Calculated properties

crystal & space group & case & expt. & functional & remark & result \\
\hline
WS4 & C2 & - & - & hybrid DFT (HSE06) & - & calculated bandgap energy 1.87 eV \\
bismuth telluroiodide & No. 62 & temperature: 600, bands: hse06, doping: 20 & - & Boltzmann transport with scattering in proportion to the density of states (r²SCAN's bands fitted to HSE06's, with spin-orbit coupling) & - & Seebeck coefficient at 600 K and an electron concentration of 10²⁰ cm⁻³ with a scattering rate proportional to the density of states -147 uV/K; Seebeck coefficient at 600 K and a hole concentration of 10²⁰ cm⁻³ (scattering rate proportional to the DOS) 183 uV/K \\
MgOs2Si2 & I4/mmm & - & - & DFT (r2SCAN) & - & E_form -0.32 eV per atom \\
lithium hexafluoroarsenate & No. 225 & - & - & DFT (r2SCAN) & - & E_form -2.55 eV per atom \\
CsGe₃NbO₉ & No. 155 & - & - & GW (G0W0@r²SCAN) & - & calculated bandgap energy 6.53 eV \\
NaPbCl3 & R-3 & - & - & r²SCAN+rVV10 & - & density 3.96 g/cm^3; E_hull (compound itself excluded from the hull) 52 meV per atom; atomization energy per atom 3.32 eV per atom \\
Ba₂ZrSe₄ & No. 139 & - & - & r²SCAN+rVV10 & - & frequency of the lowest-lying optical mode 31 1/cm; maximum zone-center phonon frequency with LO-TO splitting 307 1/cm \\
BaPbP₂S₆ & No. 7 & - & - & DFT (r2SCAN) & - & E_form -0.96 eV per atom \\
Zn3(SO4)2S & C2 & - & - & DFT (r2SCAN) & - & cell volume per atom 14.5 A^3/atom \\
PtGe2 & Fm-3m & - & - & DFT (r2SCAN) & - & solar absorption efficiency of a flat surface 39 %; −Re(ε)/Im(ε) at a wavelength of 800 nm 0.19; spectral reflectance at 800 nm 59 %; visible light transmittance of a film 10 nm thick 20 %; reflectance contrast between polarisations at 800 nm 0 points; intermediate-to-maximum principal plasma frequency ratio 1 \\
thenardite-type cadmium orthosilicate & - & temperature: 300, carriers: electrons, doping: 19 & - & r²SCAN's bands with HSE06's correction to the gap (with spin-orbit coupling) & - & bandgap calculated with spin–orbit coupling (SOC) 3.20 eV \\
Ba₂SeS & No. 166 & - & - & hybrid DFT (HSE06) & - & calculated bandgap energy 2.91 eV \\
TeCl₃F₃ & No. 160 & - & - & r²SCAN+D4 & - & cell volume per atom 24.6 A^3/atom \\
LaNiBN & No. 129 & - & - & r²SCAN+rVV10 & - & E_form -1.08 eV per atom \\
Ac₂Th₂O₆Te & No. 139 & - & - & DFT (r2SCAN) & - & density 9.13 g/cm^3; E_hull (compound itself excluded from the hull) 35 meV per atom; atomization energy per atom 7.22 eV per atom \\
ThRhH6 & R-3m & - & - & DFT (r2SCAN) & - & wavenumber of the lowest optical phonon at the Γ point 115 1/cm; highest zone-centre vibrational wavenumber excluding the longitudinal-optical (LO) shift 1765 1/cm \\
DyIr2Be3 & P6/mmm & - & - & DFT (r2SCAN) & - & E_form -0.57 eV per atom \\
LiBiTe₂ & No. 166 & - & - & DFT (r2SCAN) & - & E_form -0.60 eV per atom \\
CuZnTlP₄ & No. 22 & - & - & r²SCAN+rVV10 & - & density 5.77 g/cm^3; atomization energy per atom 3.30 eV per atom; Fermi-level density of states 0.136 per eV per atom \\
Yb₃LuPd₄ & No. 229 & - & - & DFT (r2SCAN) & the magnetic order is undecided & maximum local magnetic moment 0.33 Bohr magnetons; magnetisation μ0M 0.03 T; absolute spin polarisation at the Fermi level 28 %; energy by which FM order is favored over the best competing order 0.0 meV per magnetic atom \\
PdSeS & P21 & - & - & r²SCAN+rVV10 & - & cell volume per atom 20.6 A^3/atom \\
La₂CuPaO₆ & No. 194 & - & - & DFT (r2SCAN) & - & E_form -3.39 eV per atom \\
Na₃SBr & No. 221 & - & - & DFT (r2SCAN) & - & E_form -1.35 eV per atom \\
NaSrTl₂ & No. 225 & - & - & DFT (PBEsol) & - & magnetization M 0.00 μ_B/atom \\
MgCd(SCN)₄ & No. 82 & - & - & DFT (r2SCAN) & - & density 2.19 g/cm^3; E_hull (compound itself excluded from the hull) 207 meV per atom; atomization energy per atom 4.74 eV per atom \\
Sr₂Au₃Hg & No. 187 & - & - & DFT (r2SCAN) & - & cell volume per atom 26.3 A^3/atom \\
BaZnTe₂O₇ & No. 40 & - & - & DFT (r2SCAN) & - & average electron effective mass 1.12 m_0 \\
2H-CdI2 & P-3m1 & - & density 5.67 g/cm³ (α (C6)), cohesive energy 126 kcal/mol, or 1.821 eV per atom (CdI2 type) & r²SCAN+rVV10 & - & density 5.65 g/cm^3; E_hull (compound itself excluded from the hull) -80 meV per atom; atomization energy per atom 2.12 eV per atom \\
Pb2MgTeO6 & R3 & - & - & DFT (r2SCAN) & - & static dielectric constant 128.4 \\
Cd₃AsCl₃ & No. 164 & - & - & r²SCAN+rVV10 & - & magnetization M 0.00 μ_B/atom \\
TcH2 & P63mc & - & - & DFT (r2SCAN) & - & magnetization M 0.00 μ_B/atom \\
NaMgBi & No. 36 & - & - & r²SCAN+rVV10, at 0 K, by one route & - & spontaneous electric polarisation (Ps) 15.1 μC cm⁻² \\